r2SCAN gives an H atom (neighbours Zn at 1.82 Å (which has 4 O), In at 1.84 Å (4 O); nearest O at 2.50 and 2.54 Å) at an O vacancy holding two H (charge 0; as two H on metals; the missing O was bonded to 2 In, 1 Ga and 1 Zn; nearest metals In at 2.1 Å, Zn at 2.2 Å, Ga at 2.3 Å, In at 2.6 Å and Zn at 3.0 Å) in a-InGaZnO4 (remark: such values missed their lab check, which had only other elements; a learned potential made the glass; the sign means little, as η is near 1) a quadrupole coupling C_Q of ²H of 0.036 MHz and a field-gradient asymmetry η of 0.89.